Calculated properties

LaBaS2F (space group P4/nmm) (-0.5% biaxial strain in the (100) plane) was studied in revPBE0, where its theoretical VBM–CBM gap equals 2.15 eV.
NaRhS2 (space group R-3m) was studied in r²SCAN, where its average electron effective mass equals 0.31 m_e.
L12 Ir3Ta (at 8 GPa) was studied in HSE06 (remark: without LO-TO splitting), where its highest optical phonon frequency at Γ equals 198 cm-1.
AgKC2N2 (space group C2/m) was studied in PBEsol, where its ε(0) equals 3.7.
Within vdW-DF, 2H-tungsten diselenide (at 0.5 GPa) is found to have a theoretical lowest direct band-gap energy E_dir of 1.347 eV. As measured, WSe2 (2H, P63/mmc) at ambient pressure has a smallest direct gap of 1.78 eV (single crystal, 117 K, A exciton series limit, n = 2 to 5, thickness above 200 nm, exciton absorption series).
Within r²SCAN, ε-InAu3 (at 9 GPa) is found to have a density of states within about 0.2 eV of the Fermi energy of 0.279 states/eV per atom.
Within HSE06, MgMoO4 (magnesium molybdate) (space group P21/c) is found to have a formation enthalpy of -2.31 eV atom⁻¹. As measured, MgMoO4 (C2/m) has a formation enthalpy of -329.9 kcal/mol, or -2.384 eV/atom (298 K).
CdBeGe2As4 (space group I-4) was studied in r²SCAN, where its formation enthalpy equals -0.16 eV atom⁻¹.